Calculated properties

## InLi5O4 [P2/m]
HSE results
calculated energy gap: 4.99 eV

## Cu5Pd2Rh [I4/mmm]
r²SCAN results
G-modulus: 47.5 GPa
modulus of elasticity in tension: 131 GPa
Poisson's ratio ν: 0.38
crystallographic density D_x: 10.3 g/cc
bulk modulus −V(∂P/∂V): 178 GPa
universal anisotropy index A^U: 8.2